Within PBEsol, cubic MgTiPtPd (space group F-43m) is found to have an average DOS within approximately ±0.2 eV of the Fermi level of 0.791 states/eV per atom, an average band velocity magnitude at E_F of 3.619 10⁵ m/s, a polycrystalline shear modulus in the Voigt-Reuss-Hill approximation of 35.45 GPa, a polycrystalline Young's modulus (Hill) of 98.95 GPa, a C11 of 171.8 GPa and a C12 of 151.4 GPa. Within r²SCAN+D3(BJ)-ATM, trigonal Hf3C2N (space group P-3m1) is found to have an average DOS within approximately ±0.2 eV of the Fermi level of 0.147 states/eV per atom. tetragonal PdCuAl2 (space group P4/mmm) was studied in r2SCAN, where its average DOS within approximately ±0.2 eV of the Fermi level equals 0.189 states/eV per atom, its average band velocity magnitude at E_F equals 11.95 10⁵ m/s, its Drude plasma energy ħω_p averaged over directions equals 7.338 eV, its Drude plasma frequency for light polarized in the basal plane equals 7.415 eV, its bare c-axis plasma frequency ω_p,c equals 7.182 eV and its direction-averaged ρλ equals 10.98 10⁻¹⁶ Ω m². Within LDA (VWN), cubic LiRhIn2 (space group Fm-3m) is found to have an average DOS within approximately ±0.2 eV of the Fermi level of 0.369 states/eV per atom and an average band velocity magnitude at E_F of 9.014 10⁵ m/s. Within r²SCAN+D3(BJ)-ATM+SOC, PtIr3 (space group Cmmm) is found to have an average DOS within approximately ±0.2 eV of the Fermi level of 1.122 states/eV per atom and an average band velocity magnitude at E_F of 4.441 10⁵ m/s. rhombohedral PdPtF6 (space group R-3) (-0.5% uniaxial strain along [0001]) was studied in OFR2, where its average DOS within approximately ±0.2 eV of the Fermi level equals 1.078 states/eV per atom. Within LDA, rhombohedral LiCaRuGa3 (space group R3m) (-1.5% biaxial strain in the (0001) plane) is found to have an average DOS within approximately ±0.2 eV of the Fermi level of 0.609 states/eV per atom. fluorite-type nickel disilicide (+1% uniaxial strain along [110]) was studied in optB88-vdW, where its average DOS within approximately ±0.2 eV of the Fermi level equals 0.308 states/eV per atom, its average band velocity magnitude at E_F equals 7.048 10⁵ m/s, its energy relative to the unstrained structure equals 0.438 meV/atom and its uniaxial stress (tension positive) equals 1.098 GPa. hexagonal NbIrGe (space group P-6m2) was studied in rSCAN, where its average DOS within approximately ±0.2 eV of the Fermi level equals 0.275 states/eV per atom and its average band velocity magnitude at E_F equals 4.583 10⁵ m/s. cubic Cu6MgAl (space group Fm-3m) (on the lattice of Pt6MgAl) was studied in r²SCAN+D3(BJ)-ATM+SOC, where its average DOS within approximately ±0.2 eV of the Fermi level equals 0.327 states/eV per atom. Within WC, trigonal Si3C (space group P3m1) is found to have an average DOS within approximately ±0.2 eV of the Fermi level of 0.244 states/eV per atom and an average band velocity magnitude at E_F of 5.440 10⁵ m/s. Within HSEsol+SOC, delafossite PdCoO2 (space group R-3m) (+1.6% biaxial strain in the (10-10) plane, other dimensions held) is found to have an average DOS within approximately ±0.2 eV of the Fermi level of 0.078 states/eV per atom, an energy relative to the unstrained structure of 10.54 meV/atom and a ⟨σ_∥⟩ (tension positive) of 10.27 GPa. Within LDA (VWN), tetragonal NbCu2Al (space group P4mm) is found to have an average DOS within approximately ±0.2 eV of the Fermi level of 0.351 states/eV per atom and an average band velocity magnitude at E_F of 5.887 10⁵ m/s. SrYSi4 (space group I-4m2) was studied in MS-B86bl, where its average DOS within approximately ±0.2 eV of the Fermi level equals 0.301 states/eV per atom. Within r²SCAN+SOC, cubic ordered Ca3In0.5Ga0.5O (space group Fm-3m) (at 2 GPa) is found to have an average DOS within approximately ±0.2 eV of the Fermi level of 0.659 states/eV per atom. rhombohedral ZnGePAs (space group R3m) was studied in HSE06, where its average DOS within approximately ±0.2 eV of the Fermi level equals 0.014 states/eV per atom, its polycrystalline shear modulus in the Voigt-Reuss-Hill approximation equals 42.03 GPa, its polycrystalline Young's modulus (Hill) equals 104.4 GPa, its C11 equals 143.0 GPa, its C12 equals 49.41 GPa and its C13 equals 25.54 GPa. Within HSE06, rhombohedral AuPd2Sn2Sb (space group R-3m) (remark: doubtful) is found to have an average DOS within approximately ±0.2 eV of the Fermi level of 0.362 states/eV per atom. Ba4Cu (space group Pm-3m) (on the lattice of Ba4Pt) was studied in r2SCAN, where its average DOS within approximately ±0.2 eV of the Fermi level equals 1.010 states/eV per atom, its Drude plasma energy ħω_p averaged over directions equals 1.901 eV and its direction-averaged ρλ equals 50.86 10⁻¹⁶ Ω m². Within r2SCAN, monoclinic ordered CdSe0.6Te0.4 (space group C2/m) is found to have an average DOS within approximately ±0.2 eV of the Fermi level of 0.161 states/eV per atom. Within HSE06, LiZrIrNi (space group F-43m) is found to have an average DOS within approximately ±0.2 eV of the Fermi level of 0.209 states/eV per atom, an average band velocity magnitude at E_F of 4.173 10⁵ m/s, a C11 of 146.8 GPa, a C12 of 148.8 GPa and a C44 of 58.94 GPa. rhombohedral ordered Ba0.5Sr0.5F (space group R-3m) (+1.5% biaxial strain in the (0001) plane) was studied in PBEsol, where its average DOS within approximately ±0.2 eV of the Fermi level equals 0.280 states/eV per atom, its energy relative to the unstrained structure equals 2.609 meV/atom and its ⟨σ_∥⟩ (tension positive) equals 1.007 GPa. Within PBEsol, rhombohedral Mg2Co3Ga (space group R-3m) is found to have an average DOS within approximately ±0.2 eV of the Fermi level of 0.893 states/eV per atom, a degree of spin polarisation around E_F of -51.74 %, a polycrystalline shear modulus in the Voigt-Reuss-Hill approximation of 62.75 GPa, a polycrystalline Young's modulus (Hill) of 161.1 GPa, a C11 of 219.5 GPa and a C12 of 95.98 GPa. tetragonal BaCrNiAs2 (space group I-4m2) (+3.6% biaxial strain in the (100) plane) was studied in PBEsol, where its average DOS within approximately ±0.2 eV of the Fermi level equals 0.523 states/eV per atom, its degree of spin polarisation around E_F equals 60.33 %, its largest atomic spin magnetic moment equals 2.158 μ_B, its energy relative to the unstrained structure equals 20.90 meV/atom and its ⟨σ_∥⟩ (tension positive) equals 4.441 GPa. Within revTPSS, trigonal MgLuAu2Zn2 (space group P-3m1) is found to have an average DOS within approximately ±0.2 eV of the Fermi level of 0.409 states/eV per atom.